crystal & system & theory & remark & relative enthalpy at 298 K (vs. separated reactants) [kJ mol⁻¹] \\
\hline
intermediate formed when W(CH$_3$)$_6$ undergoes gas-phase ligand exchange with Zn(C$_2$H$_5$)$_2$ to yield W(C$_2$H$_5$)(CH$_3$)$_5$ and Zn(C$_2$H$_5$)(CH$_3$) & singlet, with both the old and the new bonds & ωB97M-V//ωB97X-D3(BJ) & not checked against measurements & -11.4 \\
post-reactive complex for WH$_2$F$_4$ + AlH$_3$ → WH$_3$F$_3$ + AlH$_2$F (ligand exchange, gas phase) & singlet & r2SCAN-D4//ωB97X-D3(BJ) & not checked against measurements & -254.8 \\
reactant complex (RC) for the ligand-exchange reaction Ta(CH$_3$)$_3$Cl$_2$ + SiH$_3$N(CH$_3$)$_2$ → Ta(N(CH$_3$)$_2$)(CH$_3$)$_3$Cl + SiH$_3$Cl in the gas phase & singlet & ωB97M-V//ωB97X-D3(BJ) & not checked against measurements & -24.4 \\
the product complex of the gas-phase ligand exchange CoCl2 + Al(N(CH3)2)3 → Co(N(CH3)2)Cl + Al(N(CH3)2)2Cl & quartet & PW6B95-D3(BJ)//ωB97X-D3(BJ) & not checked against measurements & -228.2 \\
the reactant complex of the gas-phase abstraction Ir(acac)(CO)2 + O → Ir(CH3C(O)CHC(CH2)O)(CO)2 + OH & triplet; acac: acetylacetonate & PW6B95-D3(BJ)//ωB97X-D3(BJ) & not checked against measurements & -91.4 \\
intermediate formed when PtH$_3$F$_3$ undergoes gas-phase ligand exchange with SiH$_4$ to yield PtH$_4$F$_2$ and SiH$_3$F & triplet, whose only reacting bonds are the old Pt-F and the new Si-F & ωB97M-V//ωB97X-D3(BJ) & not checked against measurements; a species has a lower, rearranged form; strong spin-orbit coupling is left out & -196.0 \\
the reactant complex of the gas-phase abstraction TiCpCl3 + GeH3 → TiCpCl2 + GeH3Cl & doublet & ωB97M-V//ωB97X-D3(BJ) & not checked against measurements & -7.2 \\
pre-reaction complex of the gas-phase protolysis Ta(OH)I$_4$ + H$_2$O → Ta(OH)$_2$I$_3$ + HI & singlet & r2SCAN-D4//ωB97X-D3(BJ) & not checked against measurements & -67.9 \\
product complex of the gas-phase protolysis Ru(EtCp)(dmpd) + HI → Ru(dmpd)I + EtCpH & singlet; EtCpH: 1-ethylcyclopentadiene, dmpd: 2,4-dimethylpentadienyl & ωB97M-V//ωB97X-D3(BJ) & not checked against measurements & -15.9 \\
reactant-side complex (gas-phase oxidative addition, MoBr$_4$ + CH$_3$CH$_2$I → Mo(C$_2$H$_5$)Br$_4$I) & triplet & ωB97M-V//ωB97X-D3(BJ) & not checked against measurements & -32.5 \\
pre-reaction complex of the gas-phase protolysis InCl$_3$ + CH$_3$SH → In(CH$_3$S)Cl$_2$ + HCl & singlet & PBE0-D3(BJ)//ωB97X-D3(BJ) & not checked against measurements & -90.3 \\
intermediate formed when WO$_2$Cl$_2$ undergoes gas-phase ligand exchange with In(CH$_3$)$_3$ to yield WO$_2$(CH$_3$)Cl and In(CH$_3$)$_2$Cl & singlet, whose only reacting bonds are the old W-Cl and the new W-C & PBE0-D3(BJ)//ωB97X-D3(BJ) & not checked against measurements & -33.1 \\
reactant complex of the gas-phase ligand exchange SiH2(CH3)(N(CH3)2) + Al(CH3)3 → SiH(CH3)2(N(CH3)2) + AlH(CH3)2 & singlet & ωB97M-V//ωB97X-D3(BJ) & not checked against measurements & -100.7 \\
reactant adduct of the vapor-phase abstraction step WCl$_5$ + GeH$_3$ → WCl$_4$ + GeH$_3$Cl & triplet & r2SCAN-D4//ωB97X-D3(BJ) & not checked against measurements; strong spin-orbit coupling is left out & -19.9 \\
intermediate of the gas-phase ligand exchange Ni(CH2CHCH2)2 + SiH3N(CH3)2 → Ni(CH2CHCH2)(N(CH3)2) + SiH3CH2CHCH2 & singlet, with both the old and the new bonds & PW6B95-D3(BJ)//ωB97X-D3(BJ) & not checked against measurements & 60.8 \\
reactant complex of the gas-phase abstraction Rh(Me-amd)(CO)2 + NH2 → Rh(CH3NC(CH3)NCH2)(CO)2 + NH3 & doublet; Me-amd: N,N'-dimethylacetamidinate & PBE0-D3(BJ)//ωB97X-D3(BJ) & not checked against measurements & -25.0 \\
the product complex of the gas-phase protolysis Ta((CH3)3CN)(N(CH3)2)3 + CH3CH(CH3)OH → Ta(CH3CH(CH3)O)((CH3)3CN)(N(CH3)2)2 + HN(CH3)2 & singlet & PBE0-D3(BJ)//ωB97X-D3(BJ) & not checked against measurements & -111.8 \\
pre-reaction complex of the gas-phase protolysis Nb(CH$_3$)$_3$Cl$_2$ + HCOOH → Nb(HCOO)(CH$_3$)$_2$Cl$_2$ + CH$_4$ & singlet & PW6B95-D3(BJ)//ωB97X-D3(BJ) & not checked against measurements & -29.3 \\
product complex of the gas-phase oxygen transfer IrCl3 + N2O → IrOCl3 + N2 & triplet & PW6B95-D3(BJ)//ωB97X-D3(BJ) & not checked against measurements; strong spin-orbit coupling is left out & -119.3 \\
the reactant complex of the gas-phase ligand exchange ScBr3 + SiH2I2 → ScBr2I + SiH2BrI & singlet & PBE0-D3(BJ)//ωB97X-D3(BJ) & not checked against measurements & -74.5 \\
product-side complex of the vapor-phase ligand exchange MoCl$_5$ + Al(N(CH$_3$)$_2$)3 → Mo(N(CH$_3$)$_2$)Cl$_4$ + Al(N(CH$_3$)$_2$)2Cl & doublet & r2SCAN-D4//ωB97X-D3(BJ) & not checked against measurements & -232.7 \\
reactant complex of the gas-phase protolysis MoH2Cp2 + H2O2 → MoH(OOH)Cp2 + H2 & singlet & PW6B95-D3(BJ)//ωB97X-D3(BJ) & not checked against measurements & -32.2 \\
reaction intermediate along the gas-phase insertion pathway from TiCl$_4$ and GeH$_2$ to Ti(GeH$_2$Cl)Cl$_3$ & singlet, with both the old and the new bonds, off the path & PW6B95-D3(BJ)//ωB97X-D3(BJ) & not checked against measurements & -107.1 \\
intermediate formed when NiCl$_2$ undergoes gas-phase ligand exchange with Ga(CH$_3$)$_3$ to yield Ni(CH$_3$)Cl and Ga(CH$_3$)$_2$Cl & triplet, with both the old and the new bonds & PBE0-D3(BJ)//ωB97X-D3(BJ) & not checked against measurements & -94.6 \\
the product complex of the gas-phase ligand exchange WOF4 + GeH4 → WH(O)F3 + GeH3F & singlet & ωB97M-V//ωB97X-D3(BJ) & not checked against measurements & 25.2 \\
post-reactive complex for Rh(CH$_2$CHCH$_2$)$_3$ + TiCl$_4$ → Rh(CH$_2$CHCH$_2$)$_2$Cl + Ti(CH$_2$CHCH$_2$)Cl$_3$ (ligand exchange, gas phase) & singlet & PW6B95-D3(BJ)//ωB97X-D3(BJ) & not checked against measurements & -37.3 \\
reactant complex of the gas-phase oxidative addition Ru(PhEt) + HBr → RuH(PhEt)Br & triplet; PhEt: ethylbenzene & PBE0-D3(BJ)//ωB97X-D3(BJ) (ωB97X-V for some structures) & not checked against measurements & -59.5 \\
product complex of the gas-phase protolysis Sc(Me-amd)3 + HI → Sc(Me-amd)2I + HMe-amd & singlet; HMe-amd: N,N'-dimethylacetamidine, Me-amd: N,N'-dimethylacetamidinate & PBE0-D3(BJ)//ωB97X-D3(BJ) & not checked against measurements & -157.8 \\
pre-reaction complex of the gas-phase protolysis WO$_2$Cl$_2$ + H$_2$O$_2$ → WO$_2$(OOH)Cl + HCl & singlet & ωB97M-V//ωB97X-D3(BJ) & not checked against measurements & -45.2 \\
the product complex of the gas-phase ligand exchange VCl4 + AlI3 → VCl3I + AlClI2 & doublet & PBE0-D3(BJ)//ωB97X-D3(BJ) & not checked against measurements & -64.0 \\
encounter complex for gas-phase conversion of Al(C$_2$H$_5$)$_3$ and SiCl(CH$_3$)$_3$ into Al(C$_2$H$_5$)$_2$Cl and Si(CH$_2$CH$_3$)(CH$_3$)$_3$ by ligand exchange & singlet & PW6B95-D3(BJ)//ωB97X-D3(BJ) & not checked against measurements & -43.3 \\
reactant complex of the gas-phase protolysis Sc(Me-amd)Cp2 + HCl → ScCp2Cl + HMe-amd & singlet; HMe-amd: N,N'-dimethylacetamidine, Me-amd: N,N'-dimethylacetamidinate & r2SCAN-D4//ωB97X-D3(BJ) & not checked against measurements & -40.5 \\